r²SCAN+rVV10 predicts that MoCl5 adsorbed on a full inhibitor layer of (dimethylamino)trimethylsilane (bound by SiMe3(NMe2) → SiC4H12N* + CH3*; 0.9 per nm²) on unpassivated a-Al2O3 slab without adsorbates (1.11 nm² periodic slab model) (remark: one patch of a glass that a learned potential made) has a shortest distance from the molecule's Mo to the surface's O of 2.16 Å, a height of the precursor's Mo above the undisturbed layer's top heavy atom of -1.2 Å and a net Bader charge of the adsorbed molecule of -0.24 e.

r²SCAN-D4//ωB97X-D3(BJ) gives the gas-phase dissociation SiH(NMe2) → Si(NMe2) + H (remark: not checked against measurements) a bond dissociation energy at 0 K of 3.06 eV.

DD-PBE0 on HSE06 geometries predicts that Nb at a substitutional site in silicon (charge 0, spin 1/2, about D2d symmetry, nucleus: Si with 4 Si at 2.35 to 2.36 Å, 4.5 Å from the atom with the most spin, mean of 4 alike) has a net spin on the atom (in its Voronoi cell) of 0.003 electrons.

HSE06 on r²SCAN geometries gives a Zn atom (bonded to 4 O and 1 H; to 4 O without the defect; 1.87 Å from the defect) at interstitial H (charge -1; as H on metal; nearest metals In at 1.8 Å, Zn at 1.9 Å, In at 2.3 Å, Ga at 2.5 Å and Zn at 3.4 Å) in non-crystalline In–Ga–Zn oxide with [In]:[Ga]:[Zn] = 5:1:3 (remark: such values missed their lab check; a learned potential made the glass; usually not the lowest form at this charge; the sign means little, as η is near 1) a quadrupole coupling C_Q of ⁶⁷Zn of -13.1 MHz.

rev-vdW-DF2//r²SCAN+rVV10 gives the reaction Cl(g) → Cl(surface) on initially unpassivated copper (110) surface with chlorine adsorbed to an areal density of 11.2 atoms/nm² (in-plane supercell area: 0.72 nm2) (remark: r2SCAN+rVV10 missed its lab check; a rebuilt layer, which a real surface needn't reach) a mean reaction energy (from zero up to this coverage) of -3.10 eV.

LAK on r²SCAN geometries gives an O atom (bonded to 2 In, 1 Ga and 1 Zn; 3.95 Å from the defect) at interstitial H (charge -1; as H on metal; nearest metals Zn at 1.7 Å, In at 1.8 Å, Zn at 2.6 Å, Ga at 3.2 Å and Zn at 3.2 Å) in non-crystalline In–Ga–Zn oxide with [In]:[Ga]:[Zn] = 1:1:4 (remark: such values missed their lab check; a learned potential made the glass; usually not the lowest form at this charge) a quadrupole coupling C_Q of ¹⁷O of -2.13 MHz.

RPBE gives an adatom of hafnium on the CrB-type HfAl(001) surface terminated by both Al and Hf atoms (bulk-truncated surface) (remark: the same calculation in r2SCAN missed its lab check on pure metals' adatoms; its lowest form is Hf on Al's site plus Al adatom; uses lower magnetic states in which it wasn't relaxed; this ideal face wouldn't be stable in equilibrium) a migration barrier (along [100]) of 1.45 eV and a saddle-point energy relative to the unreconstructed defect (along [100]) of 0.30 eV.

r²SCAN+rVV10 predicts that (3-aminopropyl)triethoxysilane adsorbed on TiN(111), with a full layer of O in the places of the next N (molecular adsorption, coverage 0.68 nm⁻²) (remark: an idealized termination; a bond of the surface opens) has a deformation energy of the surface of 1.42 eV, a deformation energy of the adsorbate of 0.32 eV, an interaction energy of the deformed adsorbate and surface of -3.62 eV and a nonlocal dispersion term of the adsorption energy of -0.60 eV.